Q: What does r2SCAN+rVV10 on rescaled PBEsol geometries give for the [011] step on the (100) surface of cubic titanium(III) nitride [Fm-3m] (unreconstructed, one layer high, from the vicinal (5 -1 1) surface with terraces 7.4 Å wide, lowest-energy edge termination in PBEsol at midway chemical potentials, whose least coordinated atom is N with 3 neighbours, with 0.5 more N atoms per period than the crystal and its terraces would have) (remark: such dipoles came out smaller than the few measured ones)?
A: The step dipole moment per repeat unit (positive when it reduces the work function) is -0.647 D.

Task: estimate the LDA on rescaled PBEsol geometries result for the densely packed, square-faceted A step on the (111) facet of nickel disilicide (fluorite structure, unreconstructed, terrace ending in a whole Si-Ni-Si layer, one layer high, from the vicinal (223) surface with terraces 15.4 Å wide, third lowest-energy edge termination in PBEsol at midway chemical potentials, whose least coordinated atom is Ni with 4 neighbours, with 1 fewer Si atom per period than the crystal and its terraces would have) (remark: rough, as it depends on the slab's thickness; such dipoles came out smaller than the few measured ones).
Answer: step dipole moment per repeat unit (positive when it reduces the work function) 0.002 D

Task: estimate the RPBE on rescaled PBEsol geometries result for the [1-10] step on the (110) surface of moly disilicide (C11b structure, unreconstructed, one layer high, from the vicinal (1 1 -1) surface with terraces 7.8 Å wide, third lowest-energy edge termination in PBEsol at midway chemical potentials, whose least coordinated atom is Mo with 5 neighbours, with 1 fewer Si atom per period than the crystal and its terraces would have) (remark: such dipoles came out smaller than the few measured ones).
Answer: step dipole moment per repeat unit (positive when it reduces the work function) 0.535 D

Task: estimate the RPBE on rescaled PBEsol geometries result for the open step along [1-100] on the (0001) surface of Ru [P63/mmc] (unreconstructed, one layer high, from the vicinal (11-26) surface with terraces 4.0 Å wide, mean of two alternating steps) (remark: such dipoles came out smaller than the few measured ones).
Answer: step dipole moment per repeat unit (positive when it reduces the work function) 0.341 D

Task: estimate the RPBE on rescaled PBEsol geometries result for the step along [011] on the Al-ended (100) surface of RuAl [Pm-3m] (unreconstructed, one layer high, from the vicinal (6 -1 1) surface with terraces 12.6 Å wide, third lowest-energy edge termination in PBEsol at midway chemical potentials, whose least coordinated atom is Al with 7 neighbours, with 1 fewer Al atom per period than the crystal and its terraces would have) (remark: such dipoles came out smaller than the few measured ones).
Answer: step dipole moment per repeat unit (positive when it reduces the work function) -0.883 D

Task: estimate the r2SCAN+rVV10 on rescaled PBEsol geometries result for the open step along [11-2] on the (111) surface of CoSi2 (fluorite structure, unreconstructed, terrace ending in a whole Si-Co-Si layer, one layer high, from the vicinal (375) surface with terraces 9.4 Å wide, lowest-energy edge termination in PBEsol at midway chemical potentials, whose least coordinated atom is Si with 5 neighbours, with 1 more Si atom per period than the crystal and its terraces would have) (remark: such dipoles came out smaller than the few measured ones).
Answer: step dipole moment per repeat unit (positive when it reduces the work function) 0.349 D

Task: estimate the r2SCAN+rVV10 on rescaled PBEsol geometries result for the close-packed B-type step (triangular microfacet) on the (111) surface of cubic copper [Fm-3m] (unreconstructed, one layer high, from the vicinal (553) surface with terraces 9.5 Å wide) (remark: such dipoles came out smaller than the few measured ones).
Answer: step dipole moment per repeat unit (positive when it reduces the work function) 0.151 D

Task: estimate the DFT-PBEsol result for the densely packed, square-faceted A step on the (111) facet of cubic elemental rhodium [Fm-3m] (unreconstructed, one layer high, from the vicinal (335) surface with terraces 8.5 Å wide) (remark: such dipoles came out smaller than the few measured ones).
Answer: step dipole moment per repeat unit (positive when it reduces the work function) 0.147 D

Q: What does DFT-PBEsol give for the A-B-A-B sequence of close-packed steps on the (0001)-oriented surface of hexagonal cobalt metal [P6_3/mmc] (unreconstructed, one layer high, from the vicinal (01-18) surface with terraces 8.5 Å wide, mean of two alternating steps) (remark: such dipoles came out smaller than the few measured ones)?
A: The step dipole moment per repeat unit (positive when it reduces the work function) is 0.193 D.

Q: What does RPBE on rescaled PBEsol geometries give for a surface step running in the [011] direction on the (100) facet with aluminum termination of cubic nickel monoaluminide [Pm-3m] (unreconstructed, one layer high, from the vicinal (3 -1 1) surface with terraces 6.1 Å wide, lowest-energy edge termination in PBEsol at midway chemical potentials, whose least coordinated atom is Al with 7 neighbours, with 1 fewer Al atom per period than the crystal and its terraces would have) (remark: such dipoles came out smaller than the few measured ones)?
A: The step dipole moment per repeat unit (positive when it reduces the work function) is -0.198 D.

Task: estimate the DFT-PBEsol result for the [001] step on the (110) surface of tungsten silicide (C11b structure, unreconstructed, one layer high, from the vicinal (310) surface with terraces 4.5 Å wide) (remark: such dipoles came out smaller than the few measured ones).
Answer: step dipole moment per repeat unit (positive when it reduces the work function) -0.362 D

Q: What does LDA on rescaled PBEsol geometries give for the [1-11] step on the (110) surface of cubic elemental tantalum [Im-3m] (unreconstructed, one layer high, from the vicinal (4 3 -1) surface with terraces 9.4 Å wide) (remark: such dipoles came out smaller than the few measured ones)?
A: The step dipole moment per repeat unit (positive when it reduces the work function) is 0.317 D.